According to RPBE//rev-vdW-DF2, adsorbed SiH₂I₂ on the Mo–Si-terminated t-MoSi₂(110) surface (t = tetragonal) (remark: the same calculation in rev-vdW-DF2 missed its lab check on binding energies) has a harmonic free energy of adsorption at 10 Pa (200 °C) of -0.14 eV, a harmonic free energy of adsorption at 10 Pa (300 °C) of 0.12 eV and a harmonic free energy of adsorption at 10 Pa (400 °C) of 0.38 eV. According to rev-vdW-DF2, the CH(SiH₃)CHCHCHCH ring adsorbed on the Si-terminated (011) face of RhSi in the MnP structure (cell setting b < a < c) (remark: this method missed its lab check on binding energies; a pose with a barely broken bond is lower; some starts fell apart, so it may be short-lived) has a harmonic free energy of adsorption at 10 Pa (200 °C) of -0.35 eV, a harmonic free energy of adsorption at 10 Pa (300 °C) of -0.03 eV and a harmonic free energy of adsorption at 10 Pa (400 °C) of 0.28 eV. According to rev-vdW-DF2, CH₂CO on the (0001) surface of ruthenium (remark: this method missed its lab check on binding energies) has a harmonic free energy of adsorption at 10 Pa (200 °C) of -0.74 eV, a harmonic free energy of adsorption at 10 Pa (300 °C) of -0.47 eV and a harmonic free energy of adsorption at 10 Pa (400 °C) of -0.20 eV. At the optB88-vdW//rev-vdW-DF2 level, CpH on the Al/Sc-terminated Al₃Sc(111) surface (remark: the same calculation in rev-vdW-DF2 missed its lab check on binding energies) shows a harmonic free energy of adsorption at 10 Pa (200 °C) of 0.14 eV, a harmonic free energy of adsorption at 10 Pa (300 °C) of 0.41 eV and a harmonic free energy of adsorption at 10 Pa (400 °C) of 0.68 eV. At the r2SCAN+rVV10//rev-vdW-DF2 level, CpH on Mo(111) (remark: the same calculation in rev-vdW-DF2 missed its lab check on binding energies) shows a harmonic free energy of adsorption at 10 Pa (200 °C) of -1.28 eV, a harmonic free energy of adsorption at 10 Pa (300 °C) of -1.00 eV and a harmonic free energy of adsorption at 10 Pa (400 °C) of -0.72 eV. According to r2SCAN+rVV10//rev-vdW-DF2, HF adsorbed on the Al-terminated Al₃Ti(110) surface (remark: the same calculation in rev-vdW-DF2 missed its lab check on binding energies) has a harmonic free energy of adsorption at 10 Pa (200 °C) of 0.61 eV, a harmonic free energy of adsorption at 10 Pa (300 °C) of 0.79 eV and a harmonic free energy of adsorption at 10 Pa (400 °C) of 0.96 eV. At the RPBE//rev-vdW-DF2 level, Al(CH3)Br2 adsorbed on Al-terminated γ-TiAl(110) (remark: the same calculation in rev-vdW-DF2 missed its lab check on binding energies; some starts fell apart, so it may be short-lived) shows a harmonic free energy of adsorption at 10 Pa (200 °C) of 0.35 eV, a harmonic free energy of adsorption at 10 Pa (300 °C) of 0.62 eV and a harmonic free energy of adsorption at 10 Pa (400 °C) of 0.89 eV. According to optB88-vdW//rev-vdW-DF2, HCHO adsorbed on Si-terminated C54-TiSi2(111) (remark: the same calculation in rev-vdW-DF2 missed its lab check on binding energies) has a harmonic free energy of adsorption at 10 Pa (200 °C) of -0.20 eV, a harmonic free energy of adsorption at 10 Pa (300 °C) of 0.07 eV and a harmonic free energy of adsorption at 10 Pa (400 °C) of 0.33 eV. At the rev-vdW-DF2 level, Cu(dmap)2 adsorbed on Cu(111) (dmap: 1-dimethylamino-2-propoxide) (remark: this method missed its lab check on binding energies) shows a harmonic free energy of adsorption at 10 Pa (200 °C) of -0.86 eV, a harmonic free energy of adsorption at 10 Pa (300 °C) of -0.57 eV and a harmonic free energy of adsorption at 10 Pa (400 °C) of -0.28 eV. According to optB88-vdW//rev-vdW-DF2, adsorbed CH₃ on Sc–Si-terminated ScSi(010) (lattice constants ordered c < a < b) (remark: the same calculation in rev-vdW-DF2 missed its lab check on binding energies; the program warned about an electronic state) has a harmonic free energy of adsorption at 10 Pa (200 °C) of -1.17 eV, a harmonic free energy of adsorption at 10 Pa (300 °C) of -0.95 eV and a harmonic free energy of adsorption at 10 Pa (400 °C) of -0.72 eV. According to RPBE//rev-vdW-DF2, Rh(CH₂CHCH₂)₃ on the (211) surface of rhodium (remark: the same calculation in rev-vdW-DF2 missed its lab check on binding energies; some starts fell apart, so it may be short-lived) has a harmonic free energy of adsorption at 10 Pa (200 °C) of -0.42 eV, a harmonic free energy of adsorption at 10 Pa (300 °C) of -0.13 eV and a harmonic free energy of adsorption at 10 Pa (400 °C) of 0.16 eV. At the r2SCAN+rVV10//rev-vdW-DF2 level, SiCl3N(C(CH3)(NCH3))(CH3) adsorbed on Ni/Si-terminated NiSi(111) (remark: the same calculation in rev-vdW-DF2 missed its lab check on binding energies; a lower, chelated state may have been missed) shows a harmonic free energy of adsorption at 10 Pa (200 °C) of 0.13 eV, a harmonic free energy of adsorption at 10 Pa (300 °C) of 0.47 eV and a harmonic free energy of adsorption at 10 Pa (400 °C) of 0.80 eV. At the rev-vdW-DF2 level, cyclo[CH2CH2CH2CH2CH2] adsorbed on Ir(211) (remark: this method missed its lab check on binding energies) shows a harmonic free energy of adsorption at 10 Pa (200 °C) of 0.38 eV, a harmonic free energy of adsorption at 10 Pa (300 °C) of 0.62 eV and a harmonic free energy of adsorption at 10 Pa (400 °C) of 0.86 eV. At the optB88-vdW//rev-vdW-DF2 level, NH3 adsorbed on Si-terminated ZrSi2(021) (axes c < a < b) (remark: the same calculation in rev-vdW-DF2 missed its lab check on binding energies) shows a harmonic free energy of adsorption at 10 Pa (200 °C) of 0.22 eV, a harmonic free energy of adsorption at 10 Pa (300 °C) of 0.45 eV and a harmonic free energy of adsorption at 10 Pa (400 °C) of 0.67 eV. According to rev-vdW-DF2, SiClI₃ adsorbed on the Si-terminated TaSi₂(101̄2) surface (remark: this method missed its lab check on binding energies) has a harmonic free energy of adsorption at 10 Pa (200 °C) of 0.62 eV, a harmonic free energy of adsorption at 10 Pa (300 °C) of 0.89 eV and a harmonic free energy of adsorption at 10 Pa (400 °C) of 1.15 eV. At the optB88-vdW//rev-vdW-DF2 level, AlH₂(acetylacetonate) adsorbed on Al/Rh-terminated RhAl(110) (acac: acetylacetonate) (remark: the same calculation in rev-vdW-DF2 missed its lab check on binding energies) shows a harmonic free energy of adsorption at 10 Pa (200 °C) of -1.70 eV, a harmonic free energy of adsorption at 10 Pa (300 °C) of -1.42 eV and a harmonic free energy of adsorption at 10 Pa (400 °C) of -1.15 eV. At the r2SCAN+rVV10//rev-vdW-DF2 level, SiH₃Cl on the mixed cobalt/silicon-terminated CoSi₂ (110) surface (remark: the same calculation in rev-vdW-DF2 missed its lab check on binding energies; some starts fell apart, so it may be short-lived) shows a harmonic free energy of adsorption at 10 Pa (200 °C) of 0.61 eV, a harmonic free energy of adsorption at 10 Pa (300 °C) of 0.83 eV and a harmonic free energy of adsorption at 10 Pa (400 °C) of 1.05 eV. At the optB88-vdW//rev-vdW-DF2 level, RuF₅ adsorbed at the Ru/Si-terminated (110) face of CsCl-type RuSi (remark: the same calculation in rev-vdW-DF2 missed its lab check on binding energies; some starts fell apart, so it may be short-lived) shows a harmonic free energy of adsorption at 10 Pa (200 °C) of -3.46 eV, a harmonic free energy of adsorption at 10 Pa (300 °C) of -3.21 eV and a harmonic free energy of adsorption at 10 Pa (400 °C) of -2.97 eV. According to RPBE//rev-vdW-DF2, AlHF₂ on the (110) surface of tungsten (remark: the same calculation in rev-vdW-DF2 missed its lab check on binding energies) has a harmonic free energy of adsorption at 10 Pa (200 °C) of -0.68 eV, a harmonic free energy of adsorption at 10 Pa (300 °C) of -0.43 eV and a harmonic free energy of adsorption at 10 Pa (400 °C) of -0.18 eV. According to RPBE//rev-vdW-DF2, SiH₃F adsorbed on the Si-terminated Mo₃Si(110) surface (remark: the same calculation in rev-vdW-DF2 missed its lab check on binding energies) has a harmonic free energy of adsorption at 10 Pa (200 °C) of 0.27 eV, a harmonic free energy of adsorption at 10 Pa (300 °C) of 0.53 eV and a harmonic free energy of adsorption at 10 Pa (400 °C) of 0.78 eV. According to rev-vdW-DF2, Al(C2H5)2Cp adsorbed on Al/Ni-terminated NiAl(110) (remark: this method missed its lab check on binding energies; some starts fell apart, so it may be short-lived) has a harmonic free energy of adsorption at 10 Pa (200 °C) of 0.12 eV, a harmonic free energy of adsorption at 10 Pa (300 °C) of 0.43 eV and a harmonic free energy of adsorption at 10 Pa (400 °C) of 0.73 eV. According to rev-vdW-DF2, SiF₃CH₃ adsorbed on δ-Ni₂Si(100) (b < a < c setting) with Ni termination (remark: this method missed its lab check on binding energies) has a harmonic free energy of adsorption at 10 Pa (200 °C) of 0.74 eV, a harmonic free energy of adsorption at 10 Pa (300 °C) of 0.97 eV and a harmonic free energy of adsorption at 10 Pa (400 °C) of 1.19 eV. According to optB88-vdW//rev-vdW-DF2, cod adsorbed on Al/Ir-terminated IrAl(110) (cod: 1,5-cyclooctadiene) (remark: the same calculation in rev-vdW-DF2 missed its lab check on binding energies) has a harmonic free energy of adsorption at 10 Pa (200 °C) of -0.19 eV, a harmonic free energy of adsorption at 10 Pa (300 °C) of 0.11 eV and a harmonic free energy of adsorption at 10 Pa (400 °C) of 0.41 eV. At the rev-vdW-DF2 level, CH3I adsorbed on Al/Co-terminated CoAl(110) (remark: this method missed its lab check on binding energies) shows a harmonic free energy of adsorption at 10 Pa (200 °C) of 0.12 eV, a harmonic free energy of adsorption at 10 Pa (300 °C) of 0.34 eV and a harmonic free energy of adsorption at 10 Pa (400 °C) of 0.57 eV. According to rev-vdW-DF2, CH2CCH2 adsorbed on Si-terminated NiSi2(111) (remark: this method missed its lab check on binding energies) has a harmonic free energy of adsorption at 10 Pa (200 °C) of -0.64 eV, a harmonic free energy of adsorption at 10 Pa (300 °C) of -0.36 eV and a harmonic free energy of adsorption at 10 Pa (400 °C) of -0.08 eV. According to rev-vdW-DF2, surface-bound Si(CH₃)₃(OC(CH₃)(CHC(CH₃)(O))) on Ni(111) (remark: this method missed its lab check on binding energies) has a harmonic free energy of adsorption at 10 Pa (200 °C) of -0.32 eV, a harmonic free energy of adsorption at 10 Pa (300 °C) of 0.03 eV and a harmonic free energy of adsorption at 10 Pa (400 °C) of 0.36 eV. At the optB88-vdW//rev-vdW-DF2 level, Si-terminated TiSi(210) (lattice constants b < c < a) with adsorbed HBr (remark: the same calculation in rev-vdW-DF2 missed its lab check on binding energies) shows a harmonic free energy of adsorption at 10 Pa (200 °C) of 0.50 eV, a harmonic free energy of adsorption at 10 Pa (300 °C) of 0.71 eV and a harmonic free energy of adsorption at 10 Pa (400 °C) of 0.91 eV. At the r2SCAN+rVV10//rev-vdW-DF2 level, SiH₂Cl₂ adsorbed on the Si-terminated Mo₅Si₃(110) surface (remark: the same calculation in rev-vdW-DF2 missed its lab check on binding energies) shows a harmonic free energy of adsorption at 10 Pa (200 °C) of -0.27 eV, a harmonic free energy of adsorption at 10 Pa (300 °C) of -0.02 eV and a harmonic free energy of adsorption at 10 Pa (400 °C) of 0.23 eV. According to optB88-vdW//rev-vdW-DF2, Al(CH3CH(CH2)CH3)2(acac) adsorbed on Al-terminated RuAl(100) (acac: acetylacetonate) (remark: the same calculation in rev-vdW-DF2 missed its lab check on binding energies) has a harmonic free energy of adsorption at 10 Pa (200 °C) of -1.49 eV, a harmonic free energy of adsorption at 10 Pa (300 °C) of -1.14 eV and a harmonic free energy of adsorption at 10 Pa (400 °C) of -0.79 eV. At the RPBE//rev-vdW-DF2 level, HI on the mixed cobalt/silicon-terminated CoSi (100) surface (remark: the same calculation in rev-vdW-DF2 missed its lab check on binding energies) shows a harmonic free energy of adsorption at 10 Pa (200 °C) of 0.82 eV, a harmonic free energy of adsorption at 10 Pa (300 °C) of 1.04 eV and a harmonic free energy of adsorption at 10 Pa (400 °C) of 1.25 eV.